[DFT (PBE)] TiO₂, (001)-oriented slab, thickness ≈ 9 Å: IP = 6.31 eV
[r2SCAN meta-GGA] AlBN₂, (010)-oriented slab, with a thickness of about 10 Å, orientation given in the ordered crystal's own axes: IP = 5.40 eV